DFT (PBE) predicts that the indium gallium aluminum nitride In2GaAlN4 (P3m1, no. 156) (at a pressure of 3 GPa) has a theoretical energy gap of 0.60 eV. MACE-MPA-0 (machine-learned potential) gives the potassium carbide KC (I4_1/acd, no. 142) a shear modulus (VRH average) of 13.32 GPa, a VRH-averaged elastic modulus E of 35.18 GPa, a C11 of 50.02 GPa, a C12 of 26.69 GPa, a C13 of 21.52 GPa and a C33 of 54.98 GPa. WC gives the potassium tin sulfide K4SnS4 (P-43m, no. 215) a theoretical smallest valence-to-conduction band gap at the same k-point of 1.859 eV. DFT (PBEsol) gives a 2D form of hafnium niobium selenide HfNbSe4 an a-axis length of 3.550 Å, a b of 6.174 Å, an average nearest-neighbor distance ⟨dNN⟩ of 2.607 Å and a vertical distance between the top and bottom atoms of 3.269 Å.